DFT results

Q: What does r2SCAN+rVV10 give for In-substituted wurtzite Al0.67Sc0.33N (16.7% cation-site substitution) (zero stress, single Al24Sc16In8N48 SQS, homogeneous polarization switching via the nonpolar h-BN-like phase) (remark: this method missed its lab check; real films switch at far lower fields)?
A: The theoretical intrinsic coercivity from the steepest slope of the polarization-reversal path, forward is 15.4 MV/cm and the ideal coercive field from the steepest point of the switching energy profile, backward is 15.7 MV/cm.

Q: What does GGA-PBEsol give for polar orthorhombic (Pca21) HfO2 with Zr on 75% of the cation sites, with the dopants filling adjacent cation planes in turn, normal to the polar phase's c axis (stress-free, Zr24Hf8O64 cell, uniform polarization reversal with the polar and spacer layers swapping roles) (remark: the same calculation in r2SCAN+rVV10 missed its lab check; another path to the same state is lower; real films switch at far lower fields)?
A: The theoretical intrinsic coercivity from the steepest slope of the polarization-reversal path, forward is 16.7 MV/cm and the ideal coercive field from the steepest point of the switching energy profile, backward is 16.7 MV/cm.

Task: estimate the r2SCAN+rVV10 result for La,F-codoped polar orthorhombic ZrO2 (Pca2₁) with La on 3.12% of cation sites and F on 1.56% of anion sites (zero stress, single Zr31LaO63F SQS, homogeneous polarization switching via the tetragonal phase) (remark: this method missed its lab check; real films switch at far lower fields).
Answer: theoretical intrinsic coercivity from the steepest slope of the polarization-reversal path, forward 9.8 MV/cm and ideal coercive field from the steepest point of the switching energy profile, backward 10.0 MV/cm

Q: What does DFT-LDA give for Ga-substituted wurtzite Al0.67Sc0.33N (8.33% cation-site substitution) (zero stress, single Al28Sc16Ga4N48 SQS, homogeneous polarization switching via the nonpolar h-BN-like phase) (remark: the same calculation in r2SCAN+rVV10 missed its lab check; real films switch at far lower fields)?
A: The theoretical intrinsic coercivity from the steepest slope of the polarization-reversal path, forward is 9.5 MV/cm and the ideal coercive field from the steepest point of the switching energy profile, backward is 9.7 MV/cm.